DFT results

Q: What does MACE-MPA-0 (machine-learned potential) give for rhombohedral TiCrCN(11-20) surface (R3m) (4.4 Å slab) (remark: not the ground state)?
A: The surface energy is 2.5 J m⁻².

Task: estimate the PET-MAD-S 1.6 (machine-learned potential) result for rock salt ZnO(110) surface (9.1 Å slab).
Answer: surface energy 1.8 J m⁻²